## BaGaAsO (P6_3mc, no. 186)
DFT (r2SCAN) results
calculated energy band gap: 1.35 eV

## BaSc2O4 (Fd-3m, no. 227)
DFT (r2SCAN) results
calculated energy band gap: 3.65 eV

## Cs2NaCoF6 (C2/m)
r2SCAN+U results
calculated energy band gap: 2.42 eV

## BaSrMgS3 (Pnma, no. 62)
r2SCAN+rVV10 results
calculated energy band gap: 2.82 eV

## YBiNi2O6 (R3, no. 146)
r2SCAN+U results
calculated energy band gap: 1.34 eV

## Sr5(AsO4)3F apatite
DFT (r2SCAN) results
calculated energy band gap: 4.95 eV

## Sc4Te5Se (C2/m, no. 12)
r2SCAN+rVV10 results
calculated energy band gap: 0.00 eV

## Sr3NbO6 (P2_1/c, no. 14)
DFT (r2SCAN) results
calculated energy band gap: 0.00 eV

## Li2SiO3 (Cmc2_1, no. 36)
DFT (r2SCAN) results
calculated energy band gap: 6.07 eV

## Zn4P6N12Te (I-43m, no. 217)
DFT (r2SCAN) results
calculated energy band gap: 5.00 eV

## Ti2Si2O7 (C2/m, no. 12)
r2SCAN+U results
calculated energy band gap: 2.05 eV

## Sr2CuO4 (I4/mmm, no. 139)
DFT (r2SCAN) results
calculated energy band gap: 0.00 eV